First-principles data

BiSbI2 (C2/m), temperature: 600, bands: hse06, doping: 20
functional: Boltzmann transport with scattering in proportion to the density of states (r2SCAN's bands fitted to HSE06's, with spin-orbit coupling)
Seebeck coefficient at 600 K and an electron concentration of 10²⁰ cm⁻³ with a scattering rate proportional to the density of states: -72 μV K⁻¹
S (p = 10²⁰ cm⁻³, T = 600 K, τ⁻¹ ∝ DOS): 89 μV K⁻¹

cubic H1 Rh3 Y1 (Pm-3m)
functional: DFT (r2SCAN)
formation energy from the elements: -0.52 eV atom⁻¹